DFT results

According to DFT-HSE06, Ga3AsS2 in Immm has a density of states within about 0.2 eV of the Fermi level of 0.218 states/eV per atom, a shear modulus (Hill average) of 38.64 GPa, a Young's modulus (Hill average) of 98.60 GPa, a Poisson's ratio (Hill average) of 0.276, a longitudinal speed of sound in a polycrystal of 4.848 km/s and a transverse speed of sound in a polycrystal of 2.698 km/s.

At the DFT-PBEsol level, Cd5Se4Te in I4/mmm shows a density of states within about 0.2 eV of the Fermi level of 0.272 states/eV per atom, a shear modulus (Hill average) of 29.46 GPa, a Young's modulus (Hill average) of 77.06 GPa, an elastic constant C11 of 104.3 GPa, an elastic constant C12 of 57.40 GPa and an elastic constant C13 of 41.52 GPa.

At the DFT-r2SCAN level, Sc3GaO in P63/mmc shows a density of states within about 0.2 eV of the Fermi level of 1.003 states/eV per atom and an energy relative to the Pm-3m structure of 49.30 meV/atom.

According to DFT-PBEsol, TiRh5 in Cmmm (+2% strain along the [001] axis, no transverse cell relaxation) has a density of states within about 0.2 eV of the Fermi level of 1.106 states/eV per atom, an energy relative to the unstrained cell of 6.741 meV/atom and a uniaxial stress, positive in tension of 7.628 GPa.

At the DFT-r2SCAN level, PdCuIn4 in P4/mmm (remark: doubtful) shows a density of states within about 0.2 eV of the Fermi level of 0.317 states/eV per atom.

At the DFT-r2SCAN level, MgY2ScC in P4/mmm shows a density of states within about 0.2 eV of the Fermi level of 0.974 states/eV per atom.

According to DFT-PBEsol, V4GePN2 in P-6m2 has a density of states within about 0.2 eV of the Fermi level of 0.684 states/eV per atom, a shear modulus (Hill average) of 107.4 GPa, a Young's modulus (Hill average) of 277.6 GPa, an elastic constant C11 of 337.0 GPa, an elastic constant C12 of 151.2 GPa and an elastic constant C13 of 168.2 GPa.

According to DFT-PBEsol, SbAlPAs in Cc (lattice fixed to that of TlAlPAs) has a density of states within about 0.2 eV of the Fermi level of 0.341 states/eV per atom.

According to DFT-PBEsol, Ag2CuIn in I4/mmm (lattice fixed to that of Pd2CuIn) has a density of states within about 0.2 eV of the Fermi level of 0.249 states/eV per atom, a mean Fermi velocity of 13.80 10⁵ m/s, a Drude plasma energy (mean over directions) of 9.144 eV, a Drude plasma energy (in the basal plane) of 8.996 eV, a Drude plasma energy (along c) of 9.435 eV and a resistivity times mean free path, ρλ (mean over directions) of 8.124 10⁻¹⁶ Ω m².

At the HSE12s+SOC level, Mg4PdIn in I422 shows a density of states within about 0.2 eV of the Fermi level of 0.290 states/eV per atom.

At the MS-PBEl level, PtNiSi in F-43m shows a density of states within about 0.2 eV of the Fermi level of 0.512 states/eV per atom and a mean Fermi velocity of 5.415 10⁵ m/s.

At the optB88-vdW level, HfTaW4 in Cmmm shows a density of states within about 0.2 eV of the Fermi level of 0.616 states/eV per atom.

At the DFT-PBEsol level, La2AsTe in P4/mmm (lattice fixed to that of La2AsSe) shows a density of states within about 0.2 eV of the Fermi level of 0.371 states/eV per atom and a mean Fermi velocity of 7.047 10⁵ m/s.

According to r2SCAN+SOC, BaCaMg in P4/nmm has a density of states within about 0.2 eV of the Fermi level of 1.068 states/eV per atom.

At the DFT-r2SCAN level, NbVAu2 in P4/mmm shows a density of states within about 0.2 eV of the Fermi level of 1.085 states/eV per atom and a mean Fermi velocity of 3.583 10⁵ m/s.

At the DFT-r2SCAN level, fluorite-type LuH2 shows a density of states within about 0.2 eV of the Fermi level of 0.181 states/eV per atom, a mean Fermi velocity of 7.692 10⁵ m/s, a Drude plasma energy (mean over directions) of 5.261 eV and a resistivity times mean free path, ρλ (mean over directions) of 13.94 10⁻¹⁶ Ω m².

At the r2SCAN+rVV10 level, CoPdNi4 in Cmmm ((001)-plane biaxial strain: +2.25%) shows a density of states within about 0.2 eV of the Fermi level of 1.053 states/eV per atom, a spin polarisation near the Fermi level of -71.12 % and a largest spin moment on one atom of 2.125 μB.

According to HISS+SOC, HfTaCSb in P63mc (on the lattice of HfZrCSb) has a density of states within about 0.2 eV of the Fermi level of 0.281 states/eV per atom.

According to DFT-PBEsol, NbRh3 in Pm-3m ((110)-plane biaxial strain: +1.5%) has a density of states within about 0.2 eV of the Fermi level of 0.575 states/eV per atom, a mean Fermi velocity of 5.146 10⁵ m/s, an energy relative to the unstrained cell of 11.36 meV/atom and a mean in-plane stress, positive in tension of 8.329 GPa.

At the DFT-r2SCAN level, Ag7Cu in Fm-3m shows a density of states within about 0.2 eV of the Fermi level of 0.277 states/eV per atom.

According to DFT-HSE06, Ta2NbW5 in P-4m2 has a density of states within about 0.2 eV of the Fermi level of 0.454 states/eV per atom.

According to DFT-HSE06, AlB3N3As in R3m has a density of states within about 0.2 eV of the Fermi level of 0.086 states/eV per atom.

At the DFT-HSE06 level, TiRhPtAu in Pmmm shows a density of states within about 0.2 eV of the Fermi level of 0.145 states/eV per atom, a shear modulus (Hill average) of 115.0 GPa, a Young's modulus (Hill average) of 296.4 GPa, a Poisson's ratio (Hill average) of 0.289, a longitudinal speed of sound in a polycrystal of 5.084 km/s and a transverse speed of sound in a polycrystal of 2.769 km/s.

At the WC level, MnHgSe2 in R-3m shows a density of states within about 0.2 eV of the Fermi level of 0.353 states/eV per atom, a mean Fermi velocity of 3.429 10⁵ m/s, a spin polarisation near the Fermi level of -37.38 % and a largest spin moment on one atom of 2.592 μB.